DFT results

## CoKSe2 (R3m)
BLYP results
m_e*: 0.43 m_0

## lithium hexachlorohafnate (R-3)
optB88-vdW results
remark: doubtful
m_e*: 3.14 m_0

## Br3CsK2 (P-3m1)
DFT-PBEsol results
m_e*: 0.37 m_0

## Pb3HgSe2Te2 (R-3m)
DFT (r2SCAN) results
m_e*: 0.18 m_0

## BeSSe4Zn4 (R3m)
hybrid DFT (HSE06) results
m_e*: 0.17 m_0

## MgCd3Zn3Se7 (R3m)
r²SCAN+D4 results
m_e*: 0.13 m_0

## Li2CaCd2Te4 (C2/m)
hybrid DFT (HSE06) results
m_e*: 0.22 m_0

## CsLiMgO2 (C2/m)
DFT (r2SCAN) results
remark: doubtful
m_e*: 0.44 m_0

## N2ScY (Pmmm)
DFT (r2SCAN) results
remark: doubtful
m_e*: 0.22 m_0

## AlB2Ga2P5 (R3m)
vdW-DF-cx results
m_e*: 0.42 m_0

## BiNbO6Sr2 (R-3)
DFT (r2SCAN) results
m_e*: 0.54 m_0

## CNNaO (R3m)
DFT (LDA) results
m_e*: 0.65 m_0

## Hg3PbS5Zn (R3m)
hybrid DFT (HSE06) results
m_e*: 0.14 m_0

## BaAlGaSiSe6 (P1)
SOGGA11 results
m_e*: 0.47 m_0

## B4AsBi3 (I-42m)
hybrid DFT (HSE06) results
m_e*: 0.28 m_0

## HgNaS4Sb (I-4)
DFT (LDA) results
m_e*: 0.34 m_0